At the r2SCAN+rVV10 level, a free-standing (101) film of 12 cation layers cut from polar orthorhombic (Pca21) ZrO2 (polar axis c, 1×2 cell, with 1 × (O²⁻ added on the positive face and O²⁻ taken off on the negative face) per 74 Å² cell) (remark: not checked against measurements; rough, as the bare film leaves this phase) shows an energy change from the bare film (per pair of charges put on the faces, negative if favorable) of 0.470 eV.
At the PBEsol ΔSCF on r2SCAN+rVV10 geometries level, an O atom (bonded to N and Si of the surface) of adsorbed atomic O on β-Si3N4(10-10) with 4.5 NH2 and 4.5 NH per nm² (coverage 0.76 per nm²) (remark: not checked against measurements; at best metastable, as a reacted form is lower; a bond of the surface opens; less sure, as electrons probably drifted into a level that the hole pulls down) shows a core-level O 1s binding-energy shift (relative to O bonded to 2 H in gaseous H2O) of -3.42 eV.
According to rev-vdW-DF2, MoO2Br2 on Mo(321) with 5.4 preadsorbed Al atoms per nm² (1.11 nm² surface supercell) (remark: this method missed its lab check on clean surfaces; it may split as it lands; an adsorbed state may be short-lived) has a change in adsorption energy from the clean surface (positive if weaker) of 1.00 eV.
At the DD-PBE0 on HSE06 geometries level, Bi on Ge's site next to C on Ge's site in diamond-cubic Ge (Fd-3m) (at the measured lattice, charge 0, spin 1/2, about C3v symmetry, nucleus: Ge with 4 Ge at 2.45 to 2.46 Å, 5.88 Å from the atom with the most spin, mean of 3 alike) shows a net spin on the atom (in its Voronoi cell) of 0.010 electrons.
At the r2SCAN+rVV10 level, iPrOH adsorbed on bare monoclinic HfO2(001) (adsorbed without dissociation, 0.95/nm²) (remark: the surface is metastable, as it has a lower form; at best metastable, as a reacted form is lower in r2SCAN+rVV10; a bond of the surface opens) shows a deformation energy of the surface of 0.54 eV, a deformation energy of the adsorbate of 0.19 eV, an interaction energy of the deformed adsorbate and surface of -3.12 eV and a nonlocal dispersion term of the adsorption energy of -0.38 eV.
At the r2SCAN level, polar orthorhombic (Pca21) HfO2 with Sr on 6.25% of the cation sites and Mo on 6.25% of the cation sites (stress-free, one Hf28Sr2Mo2O64 SQS, monodomain, 1 = long axis, 3 = polarization direction with fluorite as the nonpolar reference) (remark: not checked against measurements) shows a piezoelectric constant d33,f of a clamped film (along c) of -5.36 pm/V.
According to rev-vdW-DF2, an ordered monolayer of the carboxylic acid C7H6O2 (R-COOH → RCOO* + H*, R = phenyl, H* on a surface anion) on bare tetragonal SrTiO3(001), SrO-ended (grafting density 2.2 molecules/nm², 2 per simulation cell) (remark: this kind of calculation missed its lab check; such changes were mostly too negative) has a change in work function on coating (the step in the vacuum level, with no band bending) of 1.70 eV.
At the r2SCAN level, decohesion at a (111) layer of aluminum atoms substituting for cobalt in cubic CoSi2 (Fm-3m, cubic) (fluorite-type structure, 2.05 Al per nm² (1 per 4 primitive surface cells), charge-neutral cell, cleaved between atomic planes 1.53 Å apart, Si-terminated on both sides) shows a rigid separation energy (at a rigid opening of 0.25 Å) of 0.389 J/m², a rigid separation energy (at a rigid opening of 0.45 Å) of 0.956 J/m², a rigid separation energy (at a rigid opening of 0.65 Å) of 1.533 J/m², a rigid separation energy (at a rigid opening of 0.9 Å) of 2.135 J/m², a rigid separation energy (at a rigid opening of 1.4 Å) of 2.796 J/m² and a rigid separation energy (at a rigid opening of 2.2 Å) of 3.076 J/m².
At the transition-state theory with Eckart tunneling on ωB97M-V//ωB97X-D3(BJ) level, Si(CH3)4 + CH3 → Si(CH2)(CH3)3 + CH4 (abstraction, gas phase) shows a log10 of the reaction probability per collision (100 °C, high-pressure limit) of -9.0, a log10 of the reaction probability per collision (200 °C, high-pressure limit) of -7.9, a log10 of the reaction probability per collision (300 °C, high-pressure limit) of -7.1 and a log10 of the reaction probability per collision (400 °C, high-pressure limit) of -6.5.
According to LC-ωPBE-D3(BJ)/SMD//B3LYP-D4 with no outer waters, the aqueous conversion of [Mn(C3H4N2)2(H2O)4]²⁺ (octahedral, sextet, ligand bound by 2 ring N, protonated at ring N ×2) to [Mn(C3H4N2)2(H2O)5]²⁺ (pentagonal bipyramidal, sextet, ligand bound by 2 ring N, protonated at ring N ×2) (balanced by liquid water; ligand, in any protonation state: imidazole) (remark: not checked against measurements) has a standard Gibbs energy change at 25 °C of 26.4 kJ/mol.
According to PBEsol ΔSCF on HSE06 geometries, a Hf atom (bonded to 7 O at 1.95 to 2.48 Å; 2.5 Å from the defect's centre; 4.7 Å into the amorphous HfO2 from the SiO2/HfO2 interface nearest the channel's upper face) at an O vacancy (charge +2; 4.5 Å into the amorphous HfO2 from the SiO2/HfO2 interface nearest the channel's upper face) in a stack of film of HfO2 on SiO2-covered Si(001) (remark: atoms' shifts narrowly missed their lab check; one small model of the interface; includes a wider rearrangement of the stack; without the defect, a final state kept from drawing electrons into an empty level; a final state kept from drawing electrons into an empty level; the frozen core made Hf's shifts 21% too large in test molecules) has a core-level Hf 4f binding-energy shift (relative to the same atom without the defect) of -0.34 eV, an initial-state part of the Hf 4f shift (relative to the same atom without the defect) of -0.26 eV and a final-state (screening) part of the Hf 4f shift (relative to the same atom without the defect) of -0.08 eV.
According to rev-vdW-DF2, the decomposition of chemisorbed or physisorbed CH3CHCH2 to surface-bound CH2CHCH2 and H on N/Ti-terminated TiN(100) (remark: this method missed its lab check) has an activation barrier from the adsorbed reactant of 1.10 eV and an energy of the transition state relative to the gas-phase reactant of 0.57 eV.
At the rev-vdW-DF2 level, the reaction H2* → 2 H* on Al-terminated RuAl(100) precovered with 20.5 H per nm² (1.07 nm² surface supercell) (remark: this method missed its lab check on clean surfaces' barriers) shows an activation barrier from the adsorbed reactant of 1.28 eV, a reverse activation barrier from the separately adsorbed products of 1.08 eV, an energy of the transition state relative to the gas-phase reactant of 0.91 eV and an energy of the transition state less that on the clean surface, both relative to the gas of 0.10 eV.
According to r2SCAN, the tetragonal TaP (100) surface (I4_1md, tetragonal) (NbAs-type structure, 16.6 Å slab, relaxed in the 1×1 cell, a cut that shares one atomic plane's atoms between the two sides, with Ta and P outermost on both sides, on one of the slab's two faces, for the Ta atom 0.85 Å below the outermost atom) (remark: r2SCAN probably overstates the clean faces' magnetism; the clean faces are a reconstruction, which may need heat to form) has an outward displacement from the bulk site of -1.04 Å, a lateral displacement from the bulk site of 1.40 Å, a Bader charge of 1.00 e and a shortest Ta-P distance of 2.492 Å.
At the PBEsol level, a single Nb adatom at an A step (with a square microfacet) of Ag(111) (remark: the same calculation in r2SCAN+rVV10 missed its lab check on metal adatoms; the adatom is metastable, as it's lower once it enters or rearranges the surface) shows an adsorption energy at the step's foot, from the free atom (negative if bound) of -4.177 eV.
According to DLPNO-CCSD(T)/CBS//B3LYP-D4 plus ωB97M-V/SMD solvation with no outer waters and a literature proton hydration energy, the dissociation step [Au(C3H4N2)(H2O)]⁺ = [Au(C3H4N2)(OH)] + H⁺ (aqueous) (ligand, in any protonation state: pyrazole) (remark: the same calculation in ωB97M-V/SMD missed its lab check; the method's mean absolute error on like measurements is 4.4 log units) has a pKa at 25 °C of 3.2.
At the r2SCAN+rVV10 on rescaled r2SCAN geometries level, B hopping between interstitial positions in trigonal Ta2C (P-3m1, trigonal) (remark: not checked against measurements; a lower path may have been missed) shows a migration barrier for diffusion in three dimensions (without zero-point energy) of 3.84 eV and a migration barrier for diffusion in three dimensions (with zero-point energy from r2SCAN) of 3.83 eV.
According to r2SCAN+rVV10, the etch step (*Si)2SiCl2 → the surface without it + SiCl2(g) (SiCl2 leaving; once the site has reacted with 1 HCl) on (100)-oriented Si0.5Ge0.5 with a 2×1 surface whose dimer atoms each carry one Cl (at the Si that starts bonded to Cl at 2.06, Cl at 2.07, Si at 2.36 and Si at 2.38 Å, whose 2.36 Å bond breaks, whose 2.38 Å bond breaks, 1.22 nm² cell) (remark: includes the strain of a crowded layer; its k-points omit Γ, so the gap may be too wide; one random arrangement of the alloy; other bonds change too) has a highest occupied level of the slab (after the step, with any gaseous product gone, relative to vacuum) of -6.32 eV and a lowest unoccupied level of the slab (after the step, with any gaseous product gone, relative to vacuum) of -5.59 eV.
According to ωB97M-V//ωB97X-D3(BJ), the reactant complex of the gas-phase protolysis ZrCl2F2 + HF → ZrClF3 + HCl (singlet) (remark: not checked against measurements) has an enthalpy at 298 K relative to the separated reactants of -34.5 kJ/mol.
According to HSE06, a C dangling bond (backed by three Si, a C adatom over a second-layer C) with added OH near the interface of SiO2 on the polar faces of 4H-SiC (depth 0.4 Å in a-SiO2 from interface 1, on Si-face 4H-SiC (0001)) (remark: one site in one model; a lower structure may be missing; the defect moves or rebonds away from this site; its depth differs with its charge; this method missed its lab check) has a transition level above valence band of 4H-SiC (+2/0) of 0.79 eV.
According to a mean-field microkinetic model on r2SCAN+rVV10//rev-vdW-DF2 (worse than guessing on published processes), thermal ALD of Ni on Ni(111) from Ni(tmeda)Cl2, then NH3 (doses: 10 Pa for 2 s then 100 Pa for 10 s, with 5 s purges, tmeda: tetramethylethylenediamine) (remark: this model missed its lab check; depends on steps whose barriers are unknown; the model has no sink for the precursor's carbon, so any that stays limits growth; the precursor may be bound too weakly, as this method favours another spin; saturation is unsure, as dense layers rebuild the surface; self-limited growth) has a net Ni growth per cycle (400 °C) of 0.24 atoms/nm².
At the ωB97M-V//ωB97X-D3(BJ) level, gaseous GeF(hmds) (name: (bis(trimethylsilyl)amido)fluorogermanium) shows a change in the cation's energy on relaxing from the neutral's geometry of -0.75 eV and a change in the anion's energy on relaxing from the neutral's geometry of -0.40 eV.
According to r2SCAN, an O atom (bonded to 1 Ga and 2 Zn; 3.36 Å from the defect) at an O vacancy holding one H (charge -1; as H on metal; the missing O was bonded to 4 Zn; nearest metals Zn at 1.6 Å, Zn at 1.8 Å, Zn at 1.8 Å, Zn at 2.5 Å and Zn at 3.4 Å) in amorphous gallium-zinc oxide (1:5 Ga:Zn) (remark: not checked against measurements; a learned potential made the glass; metals trap two of the electrons, and in HSE06 such forms are almost never as stable as charge +1; without the cell's charged background, about 0.2 eV higher per unit of positive charge; with the core hole its sign may differ) has an initial-state O 1s binding-energy shift (relative to its element's mean in the defect-free film) of -0.37 eV and an initial-state O 1s binding-energy shift (relative to the same atom without the defect) of -0.28 eV.
According to HSE06, the C_O-H complex near the amorphous Al2O3/bixbyite In2O3(001) interface (at a depth of 6.2 Å from interface 1 in bixbyite In2O3) (remark: one site in one model; includes a wider rearrangement of the stack; an unsure charge correction; its depth differs with its charge; the passivant doesn't stay bonded at the defect; not checked against measurements) has a binding energy (positive if bound) relative to interstitial H 7.3 Å into the bixbyite In2O3 (Fermi level at the VBM of bixbyite In2O3) of -1.05 eV and a binding energy (positive if bound) relative to interstitial H 7.3 Å into the bixbyite In2O3 (Fermi level at mid-gap of bixbyite In2O3) of -1.05 eV.